First-principles data

Crystal	Space group	Theory	Result
IrSc2O6	P42/mnm	r²SCAN	κ-weighted median phonon MFP (r2SCAN, BTE, 300 K) 66.0 nm; 4-phonon to total scattering rate ratio for heat-carrying modes (phonon BTE, r2SCAN, 300 K) 4.1 %; relative increase in r²SCAN κ_lat at T = 300 K on removing phonon-isotope scattering 0.2 %
A-type Gd2O3	-	r²SCAN	κ-weighted median phonon MFP (r2SCAN, BTE, 300 K) 12.3 nm; 4-phonon to total scattering rate ratio for heat-carrying modes (phonon BTE, r2SCAN, 300 K) 13.0 %
WSiP3	P63/mmc	r2SCAN+rVV10	κ-weighted median phonon MFP (r2SCAN, BTE, 300 K) 208.8 nm; 4-phonon to total scattering rate ratio for heat-carrying modes (phonon BTE, r2SCAN, 300 K) 5.0 %
BeCl2	P42/nmc	r2SCAN+rVV10	κ-weighted median phonon MFP (r2SCAN, BTE, 300 K) 16.5 nm; directionally averaged lattice thermal conductivity κl at 300 K for a monoisotopic composition (Peierls–Boltzmann equation, r2SCAN) 3.24 W/m·K; 4-phonon to total scattering rate ratio for heat-carrying modes (phonon BTE, r2SCAN, 300 K) 10.0 %; highest directional κL at 300 K (r2SCAN+vdW) 4.5 W/m·K
Co3ZnS4	P3m1	r²SCAN	κ-weighted median phonon MFP (r2SCAN, BTE, 300 K) 303.2 nm; 4-phonon to total scattering rate ratio for heat-carrying modes (phonon BTE, r2SCAN, 300 K) 19.1 %
Si8BC8P	P3m1	r2SCAN+rVV10	κ-weighted median phonon MFP (r2SCAN, BTE, 300 K) 485.8 nm; 4-phonon to total scattering rate ratio for heat-carrying modes (phonon BTE, r2SCAN, 300 K) 1.3 %
dmitryivanovite (Al2CaO4)	-	r²SCAN	κ-weighted median phonon MFP (r2SCAN, BTE, 300 K) 14.7 nm; 4-phonon to total scattering rate ratio for heat-carrying modes (phonon BTE, r2SCAN, 300 K) 12.0 %
NiAs-type AlAs	-	r²SCAN	κ-weighted median phonon MFP (r2SCAN, BTE, 300 K) 7.7 nm; 4-phonon to total scattering rate ratio for heat-carrying modes (phonon BTE, r2SCAN, 300 K) 7.0 %
ordered Cu2Cd0.5Zn0.5O4	F-43m	r²SCAN	κ-weighted median phonon MFP (r2SCAN, BTE, 300 K) 78.6 nm; 4-phonon to total scattering rate ratio for heat-carrying modes (phonon BTE, r2SCAN, 300 K) 3.8 %
Ta3Zr8SbO26	C2	r²SCAN	κ-weighted median phonon MFP (r2SCAN, BTE, 300 K) 26.8 nm; directionally averaged lattice thermal conductivity κl at 300 K for a monoisotopic composition (Peierls–Boltzmann equation, r2SCAN) 5.04 W/m·K; 4-phonon to total scattering rate ratio for heat-carrying modes (phonon BTE, r2SCAN, 300 K) 5.1 %
W2Ti3O12	Pbcn	r²SCAN	κ-weighted median phonon MFP (r2SCAN, BTE, 300 K) 3.1 nm; 4-phonon to total scattering rate ratio for heat-carrying modes (phonon BTE, r2SCAN, 300 K) 26.8 %
Pd3Pt5Se8	Pmmm	r²SCAN	κ-weighted median phonon MFP (r2SCAN, BTE, 300 K) 92.5 nm; 4-phonon to total scattering rate ratio for heat-carrying modes (phonon BTE, r2SCAN, 300 K) 8.9 %; ratio of polycrystalline to single-crystal lattice thermal conductivity for 50 nm grains at 300 K in r2SCAN 39 %
Ru2TiSn	P63/mmc	r2SCAN+rVV10	κ-weighted median phonon MFP (r2SCAN, BTE, 300 K) 20.4 nm; 4-phonon to total scattering rate ratio for heat-carrying modes (phonon BTE, r2SCAN, 300 K) 8.3 %; increase in lattice thermal conductivity on isotopic purification at 300 K (dispersion-corrected r2SCAN) 1.2 %
AuSbTe	P-1	r2SCAN+rVV10	κ-weighted median phonon MFP (r2SCAN, BTE, 300 K) 30.3 nm; 4-phonon to total scattering rate ratio for heat-carrying modes (phonon BTE, r2SCAN, 300 K) 17.4 %
NaAgZn4Sc2O8	P63/mmc	r²SCAN	κ-weighted median phonon MFP (r2SCAN, BTE, 300 K) 28.2 nm; directionally averaged lattice thermal conductivity κl at 300 K for a monoisotopic composition (Peierls–Boltzmann equation, r2SCAN) 11.84 W/m·K; 4-phonon to total scattering rate ratio for heat-carrying modes (phonon BTE, r2SCAN, 300 K) 8.2 %
Ge3Si2O25P6	P-31c	r²SCAN	κ-weighted median phonon MFP (r2SCAN, BTE, 300 K) 16.5 nm; directionally averaged lattice thermal conductivity κl at 300 K for a monoisotopic composition (Peierls–Boltzmann equation, r2SCAN) 2.47 W/m·K; 4-phonon to total scattering rate ratio for heat-carrying modes (phonon BTE, r2SCAN, 300 K) 21.8 %
SbAsTe3	Pnma	r2SCAN+rVV10	κ-weighted median phonon MFP (r2SCAN, BTE, 300 K) 16.1 nm; directionally averaged lattice thermal conductivity κl at 300 K for a monoisotopic composition (Peierls–Boltzmann equation, r2SCAN) 0.82 W/m·K; 4-phonon to total scattering rate ratio for heat-carrying modes (phonon BTE, r2SCAN, 300 K) 10.6 %; phonon thermal conductivity κph in the direction where it is highest, from the Boltzmann equation with r2SCAN at 300 K 1.43 W/m·K
GdTa7O19	P-6c2	r²SCAN	κ-weighted median phonon MFP (r2SCAN, BTE, 300 K) 11.5 nm; 4-phonon to total scattering rate ratio for heat-carrying modes (phonon BTE, r2SCAN, 300 K) 12.3 %; r2SCAN lattice thermal conductivity to linear CTE ratio κL/α at 300 K 0.44 MW/m
SnGeO3	R-3	r2SCAN+rVV10	κ-weighted median phonon MFP (r2SCAN, BTE, 300 K) 199.9 nm; directionally averaged lattice thermal conductivity κl at 300 K for a monoisotopic composition (Peierls–Boltzmann equation, r2SCAN) 21.30 W/m·K; 4-phonon to total scattering rate ratio for heat-carrying modes (phonon BTE, r2SCAN, 300 K) 3.0 %
Ru2Gd5O12	C2/m	r²SCAN	κ-weighted median phonon MFP (r2SCAN, BTE, 300 K) 74.5 nm; 4-phonon to total scattering rate ratio for heat-carrying modes (phonon BTE, r2SCAN, 300 K) 3.0 %; relative increase in r²SCAN κ_lat at T = 300 K on removing phonon-isotope scattering 1.7 %
spinel Co3Se4	Fd-3m	r²SCAN	κ-weighted median phonon MFP (r2SCAN, BTE, 300 K) 95.4 nm; 4-phonon to total scattering rate ratio for heat-carrying modes (phonon BTE, r2SCAN, 300 K) 4.4 %
Ba4PdAs2	R-3m	r2SCAN+rVV10	κ-weighted median phonon MFP (r2SCAN, BTE, 300 K) 14.4 nm; 4-phonon to total scattering rate ratio for heat-carrying modes (phonon BTE, r2SCAN, 300 K) 9.8 %
In11YN12	P3m1	r2SCAN+rVV10	κ-weighted median phonon MFP (r2SCAN, BTE, 300 K) 122.2 nm; 4-phonon to total scattering rate ratio for heat-carrying modes (phonon BTE, r2SCAN, 300 K) 8.3 %
BaGe2O5	Cmce	r²SCAN	κ-weighted median phonon MFP (r2SCAN, BTE, 300 K) 35.7 nm; 4-phonon to total scattering rate ratio for heat-carrying modes (phonon BTE, r2SCAN, 300 K) 5.0 %